We ran r2SCAN meta-GGA on substitutional Ru on the Ni site at the Σ3 (111)[1-10] symmetric tilt grain boundary of CsCl-type NiAl (substituting for Ni 1.2 Å from the boundary plane, one solute atom per 0.57 nm²) (remark: not checked against measurements) and found that its E_seg vs. substitutional solute in bulk NiAl (E_seg < 0: segregation favored) is 0.64 eV.